Computed values

Formula & Symmetry & System & Theory & Remark & Result \\
\hline
ZrIr2Co & P4/mmm & - & HISS+SOC & - & single-crystal elastic constant C13 182.9 GPa; single-crystal elastic constant C33 374.5 GPa; single-crystal elastic constant C44 166.1 GPa; Poisson's ratio (Hill) 0.251; longitudinal sound speed in the polycrystalline material 5.131 km s⁻¹; v_t (polycrystal) 2.959 km s⁻¹ \\
RaMgBiH & P3m1 & - & DFT (PBEsol) & - & single-crystal elastic constant C13 18.70 GPa; single-crystal elastic constant C33 36.16 GPa; single-crystal elastic constant C44 26.64 GPa; Poisson's ratio (Hill) 0.221; longitudinal sound speed in the polycrystalline material 2.986 km s⁻¹; v_t (polycrystal) 1.788 km s⁻¹ \\
PtPdAgGa & P4mm & - & r2SCAN meta-GGA & - & single-crystal elastic constant C13 135.1 GPa; single-crystal elastic constant C33 195.1 GPa; single-crystal elastic constant C44 63.64 GPa; Poisson's ratio (Hill) 0.355; longitudinal sound speed in the polycrystalline material 4.177 km s⁻¹; v_t (polycrystal) 1.982 km s⁻¹ \\
LiZn2AlSe4 & I-4 & - & DFT (PBEsol) & - & single-crystal elastic constant C13 42.49 GPa; single-crystal elastic constant C33 73.22 GPa; single-crystal elastic constant C44 29.91 GPa; Poisson's ratio (Hill) 0.310; longitudinal sound speed in the polycrystalline material 4.321 km s⁻¹; v_t (polycrystal) 2.268 km s⁻¹ \\
MnFe3In4 & P4/mmm & - & DFT-LDA & doubtful: it relaxed to a cell whose proportions differ from the given one's by over 8% & single-crystal elastic constant C13 98.18 GPa; single-crystal elastic constant C33 100.2 GPa; single-crystal elastic constant C44 99.84 GPa; maximum local spin moment 2.688 Bohr magnetons; E_MCA (positive: easy axis, negative: easy plane) -0.008 meV per atom; E_MCA/V (easy axis positive) -0.083 MJ/m³ \\
Hf2TiV2Se10 & P-3m1 & - & DFT-LDA & - & single-crystal elastic constant C13 20.48 GPa; single-crystal elastic constant C33 65.08 GPa; single-crystal elastic constant C44 23.37 GPa; maximum local spin moment 0.809 Bohr magnetons; E_MCA (positive: easy axis, negative: easy plane) -0.011 meV per atom; E_MCA/V (easy axis positive) -0.086 MJ/m³ \\
RbMg4Sb3 & P4/mmm & - & AM05 & - & single-crystal elastic constant C13 8.30 GPa; single-crystal elastic constant C33 30.08 GPa; single-crystal elastic constant C44 5.42 GPa; Poisson's ratio (Hill) 0.270; longitudinal sound speed in the polycrystalline material 3.149 km s⁻¹; v_t (polycrystal) 1.768 km s⁻¹ \\
RhNi4 & I4/mmm & - & rVV10 & - & single-crystal elastic constant C13 161.3 GPa; single-crystal elastic constant C33 256.1 GPa; single-crystal elastic constant C44 132.3 GPa; maximum local spin moment 0.749 Bohr magnetons; m_L (most magnetic element) 0.060 Bohr magnetons; Poisson's ratio (Hill) 0.295 \\
Ca3GeSe4 & P4/mmm & - & DFT (PBEsol) & - & single-crystal elastic constant C13 17.74 GPa; single-crystal elastic constant C33 125.9 GPa; single-crystal elastic constant C44 23.59 GPa; Poisson's ratio (Hill) 0.238; longitudinal sound speed in the polycrystalline material 4.854 km s⁻¹; v_t (polycrystal) 2.846 km s⁻¹ \\
Sr4CuAuAs2 & P4/mmm & - & r2SCAN meta-GGA & - & single-crystal elastic constant C13 16.86 GPa; single-crystal elastic constant C33 98.27 GPa; single-crystal elastic constant C44 21.62 GPa; Poisson's ratio (Hill) 0.239; longitudinal sound speed in the polycrystalline material 3.753 km s⁻¹; v_t (polycrystal) 2.199 km s⁻¹ \\
LuTiTaO6 & P-31c & - & DFT (PBEsol) & - & single-crystal elastic constant C13 112.6 GPa; single-crystal elastic constant C33 196.8 GPa; single-crystal elastic constant C44 91.52 GPa; Poisson's ratio (Hill) 0.290; longitudinal sound speed in the polycrystalline material 6.091 km s⁻¹; v_t (polycrystal) 3.311 km s⁻¹ \\
NbTa2Fe3 & P4/mmm & - & DFT (PBEsol) & - & single-crystal elastic constant C13 182.8 GPa; single-crystal elastic constant C33 331.6 GPa; single-crystal elastic constant C44 63.51 GPa; maximum local spin moment 1.146 Bohr magnetons; Poisson's ratio (Hill) 0.366; longitudinal sound speed in the polycrystalline material 5.117 km s⁻¹ \\
HfS & P63/mmc & - & r2SCAN meta-GGA & - & single-crystal elastic constant C13 96.58 GPa; single-crystal elastic constant C33 303.0 GPa; single-crystal elastic constant C44 162.5 GPa; Poisson's ratio (Hill) 0.243; longitudinal sound speed in the polycrystalline material 5.291 km s⁻¹; v_t (polycrystal) 3.083 km s⁻¹ \\
YbSbO4 & I41/amd & - & r2SCAN meta-GGA & - & single-crystal elastic constant C13 101.6 GPa; single-crystal elastic constant C33 310.5 GPa; single-crystal elastic constant C44 60.59 GPa; Poisson's ratio (Hill) 0.340; longitudinal sound speed in the polycrystalline material 5.554 km s⁻¹; v_t (polycrystal) 2.735 km s⁻¹ \\
CsSrBi & P4/nmm & at 3 GPa & DFT-LDA & - & single-crystal elastic constant C13 24.52 GPa; single-crystal elastic constant C33 45.37 GPa; single-crystal elastic constant C44 0.38 GPa; Poisson's ratio (Hill) 0.433 \\
Ni4Ag5Cu & P4/mmm & - & DFT (PBEsol) & - & single-crystal elastic constant C13 142.8 GPa; single-crystal elastic constant C33 179.9 GPa; single-crystal elastic constant C44 85.86 GPa; maximum local spin moment 0.303 Bohr magnetons; Poisson's ratio (Hill) 0.353; longitudinal sound speed in the polycrystalline material 4.686 km s⁻¹ \\
LaFe2Sn & P63/mmc & - & DFT-LDA & - & single-crystal elastic constant C13 52.63 GPa; single-crystal elastic constant C33 101.9 GPa; single-crystal elastic constant C44 31.22 GPa; maximum local spin moment 1.627 Bohr magnetons; E_MCA (positive: easy axis, negative: easy plane) 0.108 meV per atom; E_MCA/V (easy axis positive) 0.870 MJ/m³ \\
Nb2GaC & R-3m & - & HSE12s & - & single-crystal elastic constant C13 113.9 GPa; single-crystal elastic constant C33 282.1 GPa; single-crystal elastic constant C44 51.55 GPa; Poisson's ratio (Hill) 0.306; longitudinal sound speed in the polycrystalline material 6.088 km s⁻¹; v_t (polycrystal) 3.219 km s⁻¹ \\
ScPtPd2 & P4/mmm & - & HSE06 hybrid DFT & - & single-crystal elastic constant C13 132.7 GPa; single-crystal elastic constant C33 239.4 GPa; single-crystal elastic constant C44 100.2 GPa; Poisson's ratio (Hill) 0.311; longitudinal sound speed in the polycrystalline material 4.761 km s⁻¹; v_t (polycrystal) 2.495 km s⁻¹ \\
Mn4FePtNi4 & P4mm & - & r2SCAN meta-GGA & - & single-crystal elastic constant C13 145.8 GPa; single-crystal elastic constant C33 197.1 GPa; single-crystal elastic constant C44 132.7 GPa; maximum local spin moment 3.834 Bohr magnetons; Poisson's ratio (Hill) 0.294; longitudinal sound speed in the polycrystalline material 5.389 km s⁻¹ \\
TiNi7 & P-6m2 & - & DFT (PBEsol) & - & single-crystal elastic constant C13 143.0 GPa; single-crystal elastic constant C33 388.2 GPa; single-crystal elastic constant C44 68.10 GPa; maximum local spin moment 0.329 Bohr magnetons; Poisson's ratio (Hill) 0.334; longitudinal sound speed in the polycrystalline material 6.139 km s⁻¹ \\
MgTe & R-3m & - & rev-vdW-DF2 & - & single-crystal elastic constant C13 5.64 GPa; single-crystal elastic constant C33 20.69 GPa; single-crystal elastic constant C44 5.43 GPa; Poisson's ratio (Hill) 0.303 \\
Rb2CuCl3 & I4/mmm & - & DFT (PBEsol) & - & single-crystal elastic constant C13 7.37 GPa; single-crystal elastic constant C33 50.27 GPa; single-crystal elastic constant C44 4.35 GPa; Poisson's ratio (Hill) 0.292; longitudinal sound speed in the polycrystalline material 2.697 km s⁻¹; v_t (polycrystal) 1.460 km s⁻¹ \\
MoMnGaC & P-3m1 & - & DFT (PBEsol) & - & single-crystal elastic constant C13 164.4 GPa; single-crystal elastic constant C33 316.1 GPa; single-crystal elastic constant C44 123.2 GPa; maximum local spin moment 2.010 Bohr magnetons; Poisson's ratio (Hill) 0.274; longitudinal sound speed in the polycrystalline material 6.322 km s⁻¹ \\